- MgZrZn (I4mm): r2SCAN meta-GGA average Bader volume per Mg atom 8.0 Å^3, average Bader volume per Zr atom 25.4 Å^3, average Bader volume per Zn atom 24.6 Å^3
- intermetallic Sc4Ru2CuIn (R-3m, rhombohedral): r2SCAN meta-GGA average Bader volume per Sc atom 10.9 Å^3, average Bader volume per Ru atom 27.2 Å^3, average Bader volume per Cu atom 19.6 Å^3, average Bader volume per In atom 24.5 Å^3
- Pt2InGe (Pmmn): r2SCAN meta-GGA average Bader volume per Pt atom 21.3 Å^3, average Bader volume per In atom 17.7 Å^3, average Bader volume per Ge atom 13.8 Å^3
- yttrium indium selenide Y6InSe5 (C2/m, monoclinic): r2SCAN+rVV10 average Bader volume per Y atom 16.4 Å^3, average Bader volume per In atom 38.2 Å^3, average Bader volume per Se atom 32.1 Å^3
- magnesium palladium fluoride Mg2PdF8 (C2/m, monoclinic): r2SCAN meta-GGA average Bader volume per Mg atom 4.6 Å^3, average Bader volume per Pd atom 10.4 Å^3, average Bader volume per F atom 13.5 Å^3
- AgAs3O8 (C2/m, monoclinic): r2SCAN meta-GGA average Bader volume per Ag atom 20.9 Å^3, average Bader volume per As atom 7.3 Å^3, average Bader volume per O atom 14.2 Å^3
- intermetallic Hf2VPd (P4/mmm, tetragonal): r2SCAN meta-GGA average Bader volume per Hf atom 16.5 Å^3, average Bader volume per V atom 16.6 Å^3, average Bader volume per Pd atom 22.4 Å^3
- intermetallic RhPt3In (Cmcm, orthorhombic): r2SCAN meta-GGA average Bader volume per Rh atom 15.0 Å^3, average Bader volume per Pt atom 16.9 Å^3, average Bader volume per In atom 12.9 Å^3
- intermetallic Ba3CaAu4 (P4/mmm, tetragonal): r2SCAN meta-GGA average Bader volume per Ba atom 27.1 Å^3, average Bader volume per Ca atom 14.2 Å^3, average Bader volume per Au atom 35.2 Å^3
- Sn3Pt2NiCeLa2 (Amm2, orthorhombic): r2SCAN meta-GGA average Bader volume per La atom 21.3 Å^3, average Bader volume per Ce atom 20.6 Å^3, average Bader volume per Ni atom 16.5 Å^3, average Bader volume per Pt atom 27.1 Å^3, average Bader volume per Sn atom 24.7 Å^3
- Bi3Sc6Sb2Te (C2/m, monoclinic): r2SCAN+rVV10 average Bader volume per Sc atom 12.5 Å^3, average Bader volume per Bi atom 39.9 Å^3, average Bader volume per Sb atom 39.1 Å^3, average Bader volume per Te atom 38.5 Å^3
- Nb2MoMn (Pmma): r2SCAN meta-GGA average Bader volume per Nb atom 15.5 Å^3, average Bader volume per Mo atom 18.2 Å^3, average Bader volume per Mn atom 15.0 Å^3
- ZnSr2TeO6 (C2/m, monoclinic): r2SCAN meta-GGA average Bader volume per Sr atom 15.8 Å^3, average Bader volume per Zn atom 8.4 Å^3, average Bader volume per Te atom 8.2 Å^3, average Bader volume per O atom 12.9 Å^3
- calcium zinc phosphide Ca2ZnP (Amm2, orthorhombic): r2SCAN meta-GGA average Bader volume per Ca atom 15.0 Å^3, average Bader volume per Zn atom 29.7 Å^3, average Bader volume per P atom 33.8 Å^3
- intermetallic SrAu2Ga (R-3m, rhombohedral): r2SCAN meta-GGA average Bader volume per Sr atom 19.9 Å^3, average Bader volume per Au atom 28.5 Å^3, average Bader volume per Ga atom 17.9 Å^3
- BaSrIn2 (Fm-3m): r2SCAN meta-GGA average Bader volume per Ba atom 30.3 Å^3, average Bader volume per Sr atom 22.9 Å^3, average Bader volume per In atom 45.7 Å^3
- intermetallic Y4ZrAg5 (P4/mmm, tetragonal): r2SCAN meta-GGA average Bader volume per Y atom 17.1 Å^3, average Bader volume per Zr atom 17.9 Å^3, average Bader volume per Ag atom 28.9 Å^3
- Pr4O4(PO4)Cl (Pmn21): r2SCAN meta-GGA average Bader volume per Pr atom 18.2 Å^3, average Bader volume per P atom 2.8 Å^3, average Bader volume per O atom 14.7 Å^3, average Bader volume per Cl atom 32.2 Å^3
- C6H6MnN4S2 (P2_1/c, monoclinic): r2SCAN+rVV10 average Bader volume per Mn atom 10.3 Å^3, average Bader volume per C atom 10.3 Å^3, average Bader volume per N atom 18.8 Å^3, average Bader volume per H atom 6.2 Å^3, average Bader volume per S atom 30.6 Å^3
- ZrGe2 (Fddd): r2SCAN meta-GGA average Bader volume per Zr atom 14.6 Å^3, average Bader volume per Ge atom 19.8 Å^3
- AgIn3Te4 (P-4m2): r2SCAN+rVV10 average Bader volume per Ag atom 25.2 Å^3, average Bader volume per In atom 29.8 Å^3, average Bader volume per Te atom 45.4 Å^3
- Pd3NiZr2HfAs4 (Pm, monoclinic): r2SCAN meta-GGA average Bader volume per Hf atom 13.7 Å^3, average Bader volume per Zr atom 14.0 Å^3, average Bader volume per Ni atom 13.2 Å^3, average Bader volume per Pd atom 18.4 Å^3, average Bader volume per As atom 21.1 Å^3
- intermetallic TaSn (P2_13, cubic): r2SCAN meta-GGA average Bader volume per Ta atom 17.8 Å^3, average Bader volume per Sn atom 22.0 Å^3
- lanthanum platinum gold silicide La2Pt4AuSi3 (P-4m2, tetragonal): r2SCAN meta-GGA average Bader volume per La atom 20.2 Å^3, average Bader volume per Pt atom 23.0 Å^3, average Bader volume per Au atom 19.8 Å^3, average Bader volume per Si atom 12.9 Å^3